{"compound": "TiSnS3Se", "system": "v(S)⁰ center (site 4 of 6) in a sheet, 36-atom simulation cell", "method": "DFT-LDA", "remark": "doubtful", "VBM depth below vacuum [eV]": 5.72}
{"compound": "SnGe2", "space_group": "Imma", "system": "(100) surface, 8.4 Å film, hydrogen-capped", "method": "GGA-PBEsol", "VBM depth below vacuum [eV]": 4.41}
{"compound": "zinc-blende BePo", "space_group": "F-43m", "system": "(110) surface, 10.3 Å film", "method": "r2SCAN meta-GGA", "VBM depth below vacuum [eV]": 4.96}
{"compound": "Cd5S4Te", "space_group": "I-4m2", "system": "(100) surface, 6.3 Å film", "method": "HSE06 hybrid DFT", "VBM depth below vacuum [eV]": 5.66}
{"compound": "AgAuCl4", "system": "sheet", "method": "GAM", "VBM depth below vacuum [eV]": 6.98}
{"compound": "YCuO3", "space_group": "Pbcm", "system": "(010) surface, 12.1 Å film", "method": "r2SCAN+rVV10", "VBM depth below vacuum [eV]": 5.64}
{"compound": "(100) YSc2N3 surface", "space_group": "Cmcm", "system": "d_slab = 5.7 Å", "method": "GGA-PBEsol", "VBM depth below vacuum [eV]": 3.61}
{"compound": "Cs2BeO2", "space_group": "C2/m", "system": "(010) surface, 11.7 Å film", "method": "DFT-LDA", "VBM depth below vacuum [eV]": 3.23}
{"compound": "InTaO3", "space_group": "C2/m", "system": "(110) surface, 12.5 Å film", "method": "HSE06 hybrid DFT", "VBM depth below vacuum [eV]": 5.91}
{"compound": "(100) Ca2AsH surface", "space_group": "P4/nmm", "system": "d_slab = 8.7 Å", "method": "GGA-PBEsol", "VBM depth below vacuum [eV]": 2.91}
{"compound": "gamma-InSe", "space_group": "R3m", "system": "sheet, 3 layers", "method": "r2SCAN+rVV10", "VBM depth below vacuum [eV]": 5.77}
{"compound": "(11-20) ordered Cd0.8Zn0.2S0.2Se0.8 surface", "space_group": "R3m", "system": "d_slab = 4.2 Å", "method": "GGA-PBEsol", "VBM depth below vacuum [eV]": 5.79}
{"compound": "YPSe4", "system": "Sb(P) center in a sheet, site fraction 1/6", "method": "TASK", "VBM depth below vacuum [eV]": 6.43}
{"compound": "(101) SrGaAlS4 surface", "space_group": "P4/nbm", "system": "d_slab = 9.2 Å", "method": "LAK", "VBM depth below vacuum [eV]": 6.34}
{"compound": "(100) ordered Na0.8Li0.2I surface", "space_group": "Immm", "system": "d_slab = 8.9 Å", "method": "HSE06 hybrid DFT", "VBM depth below vacuum [eV]": 6.39}
{"compound": "(100) TlNbOF4 surface", "space_group": "C2", "system": "d_slab = 4.6 Å", "method": "r2SCAN meta-GGA", "VBM depth below vacuum [eV]": 8.33}
{"compound": "(11-20) LiAgC2 surface", "space_group": "P-6m2", "system": "d_slab = 5.6 Å", "method": "optB88-vdW", "VBM depth below vacuum [eV]": 6.10}
{"compound": "Sn2GeS2Se4", "system": "sheet", "method": "HSE06 hybrid DFT", "VBM depth below vacuum [eV]": 6.48}
{"compound": "GaTaO4", "space_group": "C2/m", "system": "(100) surface, 6.0 Å film", "method": "HSE03", "VBM depth below vacuum [eV]": 5.42}
{"compound": "InSbSTe2", "space_group": "Pm", "system": "sheet, 2 layers", "method": "rVV10", "remark": "doubtful", "VBM depth below vacuum [eV]": 5.57}
{"compound": "(010) BaCu2P4 surface", "space_group": "Fddd", "system": "d_slab = 5.0 Å", "method": "r2SCAN+SOC", "VBM depth below vacuum [eV]": 3.70}
{"compound": "Si2Se", "system": "Si(Se)⁰ center in a sheet, 24-atom simulation cell", "method": "DFT-LDA", "VBM depth below vacuum [eV]": 4.81}
{"compound": "BeZnS2", "system": "(010) film, approx. thickness: 7 Å, orientation: {110} (parent cubic basis), substitution: Se for outermost S", "method": "HSEsol", "VBM depth below vacuum [eV]": 6.66}
{"compound": "HfZrS4", "space_group": "C2/m", "system": "sheet, 1 layer", "method": "r2SCAN+D3(BJ)", "VBM depth below vacuum [eV]": 6.75}
{"compound": "ZnTe", "space_group": "P42/mnm", "system": "(100) surface, 18.5 Å film", "method": "GGA-PBEsol", "VBM depth below vacuum [eV]": 5.28, "experimental value": "ZnTe (cubic): ionisation energy = 5.76 eV (298 K, photoelectric threshold)"}
{"compound": "VPt3S4Se4", "space_group": "Pm", "system": "sheet, 2 layers", "method": "r2SCAN meta-GGA", "remark": "doubtful", "VBM depth below vacuum [eV]": 5.63}
{"compound": "Te2As2S", "space_group": "R-3m", "system": "sheet, 1L", "method": "HSE12s", "VBM depth below vacuum [eV]": 5.19}
{"compound": "KAuCl2", "space_group": "P63/mmc", "system": "(11-20) surface, 12.4 Å film", "method": "r2SCAN meta-GGA", "VBM depth below vacuum [eV]": 6.04}
{"compound": "Mg3V2O8", "space_group": "R-3m", "system": "(0001) surface, 9.1 Å film", "method": "HSE06 hybrid DFT", "VBM depth below vacuum [eV]": 8.00}
{"compound": "(11-20) KCrOsO6 surface", "space_group": "P312", "system": "d_slab = 10.2 Å", "method": "HSE06 hybrid DFT", "remark": "not the ground state; doubtful: this k-mesh is coarse for a metal", "VBM depth below vacuum [eV]": 6.38}
{"compound": "(010) RbH2OF surface", "space_group": "Pnma", "system": "d_slab = 6.2 Å", "method": "vdW-DF3-opt2", "VBM depth below vacuum [eV]": 6.57}
{"compound": "(001) InSeO3F surface", "space_group": "P-1", "system": "d_slab = 6.5 Å", "method": "vdW-DF3-opt1", "VBM depth below vacuum [eV]": 7.13}